{"compound": "Hg2Cd3Se5", "space_group": "R3m", "system": "+1% biaxial strain parallel to (10-10)", "method": "PET-OMat-S (machine-learned potential)", "wavenumber of the lowest-lying optical phonon at the Brillouin zone centre (negative if imaginary) [cm⁻¹]": 18.35}
{"compound": "NbMoSi4", "space_group": "C2/m", "system": "at 6 GPa", "method": "SevenNet-l3i5 (machine-learned potential)", "wavenumber of the lowest-lying optical phonon at the Brillouin zone centre (negative if imaginary) [cm⁻¹]": 166.8}
{"compound": "Ag5MgSr", "space_group": "I-4m2", "system": "-0.75% [001] uniaxial strain", "method": "r²SCAN", "average volume per atom [Å³ per atom]": 20.6}
{"compound": "WZr4", "space_group": "I4/m", "method": "HSE", "density of electronic states g(E) within roughly 0.2 eV on either side of the Fermi level [states/eV per atom]": 0.922}